First-principles data

LaAu$_2$InO$_4$ (P-3m1) was studied in r2SCAN, where its mean electron effective mass equals 0.43 electron masses.
In$_2$Al$_5$As$_7$ (R3m) was studied in GAM, where its mean electron effective mass equals 0.06 electron masses.
Ga$_4$Si$_3$GeTe$_4$ (Cm) was studied in r²SCAN+rVV10 (remark: doubtful), where its mean electron effective mass equals 0.24 electron masses.
ScInS$_2$ (P6$_3$/mmc) was studied in PBEsol (remark: doubtful: the gap is so narrow that the bands may be inverted), where its mean electron effective mass equals 0.38 electron masses.
Rb$_2$NaLiS$_2$ (P-4m2) was studied in PBEsol, where its mean electron effective mass equals 0.29 electron masses.
AlGaTe$_3$ (Cc) was studied in LMBJ, where its mean electron effective mass equals 0.48 electron masses.
Within PBEsol, LaYAg$_2$Te$_4$ (P2$_1$) is found to have a mean electron effective mass of 0.54 electron masses.
KLi2F3 (I4/mmm) was studied in r²SCAN-L, where its mean electron effective mass equals 0.64 electron masses.